## tetragonal Ga<sub>2</sub>MoVSc<sub>2</sub> (space group P-4m2, #115)
PBEsol results
cell volume per atom: 17.2 Å³/atom

## Nb2O5 (space group C2/m)
PBEsol results
remark: doubtful: a label or description may not fit the structure that was computed; without LO-TO splitting
highest phonon wavenumber at q = 0 (without LO–TO splitting): 953 cm-1
expt.: highest zone-centre phonon = 995 cm⁻¹ (N, 298 K)

## orthorhombic Au<sub>4</sub>Sr<sub>4</sub>AsP<sub>3</sub> (space group Imm2, #44)
PBEsol results
arithmetic mean of the Voigt and Reuss shear moduli: 23.02 GPa
modulus of elasticity (Hill average): 59.15 GPa
Γ-point frequency of the computational cell's topmost phonon branch: 316.8 cm-1
alloy formation enthalpy from the Cmc21 parent compounds SrAuP and SrAuAs: 0.912 meV/atom
ν<sub>H</sub>: 0.285
longitudinal acoustic velocity (polycrystalline average): 3.199 km/s

## tetragonal Ni<sub>2</sub>MnSc (space group P4/mmm, #123)
PBEsol results
remark: doubtful: it relaxed to a cell whose proportions differ from the given one's by over 8%
net spin moment: 0.94 μB/atom

## orthorhombic ZnAg<sub>2</sub>MgCa (space group F222, #22)
r2SCAN results
density of states within about 0.4 eV of the Fermi energy: 0.437 states/eV per atom
Γ-point frequency of the computational cell's topmost phonon branch: 236.1 cm-1

## rhombohedral BiAlZn<sub>2</sub>O<sub>6</sub> (space group R3, #146)
PBEsol results
electron effective mass: 0.20 m_0

## Zn9Al2Ga (space group P-1)
HSE06 results
cell volume per atom: 15.8 Å³/atom

## orthorhombic MoW<sub>2</sub>TaN<sub>4</sub> (space group Pmm2, #25)
vdW-DF2 results
density of states within about 0.2 eV of the Fermi energy: 0.499 states/eV per atom

## wakefieldite (yttrium vanadate)
r2SCAN+D3(BJ) results
calculated minimum direct band gap: 3.349 eV
expt.: band gap = 3.7 eV (phosphor host, Eu activated)

## cubic Hf<sub>3</sub>MgP<sub>4</sub> (space group Pm-3m, #221)
HSE06 results
cell volume per atom: 18.0 Å³/atom

## tetragonal RuTiHfN<sub>3</sub> (space group I4mm, #107)
HSE06 results
density of states within about 0.2 eV of the Fermi energy: 0.166 states/eV per atom

## KBaSeBr (space group P4/mmm)
r2SCAN results
enthalpy of formation: -2.18 eV atom⁻¹

## monoclinic Pt<sub>2</sub>Co<sub>3</sub>Al (space group P2/m, #10), on the lattice of FeCo3Pt2
AM05 results
density of states within about 0.2 eV of the Fermi energy: 1.283 states/eV per atom
near-E<sub>F</sub> spin polarization: -48.60 %
largest on-site spin moment: 1.240 μB

## trigonal Pd<sub>2</sub>ZrO<sub>6</sub> (space group P-31m, #162)
AM05+U results
remark: doubtful
average ε<sub>∞</sub>: 10.24
long-wavelength refractive index n<sub>∞</sub> averaged over polarisation directions: 3.200

## trigonal In<sub>2</sub>AuCu<sub>2</sub> (space group P3m1, #156)
r2SCAN results
enthalpy of formation: -0.11 eV atom⁻¹

## cubic AlCuCoIr (space group F-43m, #216)
HSE06 results
remark: without LO-TO splitting
highest phonon wavenumber at q = 0 (without LO–TO splitting): 312 cm-1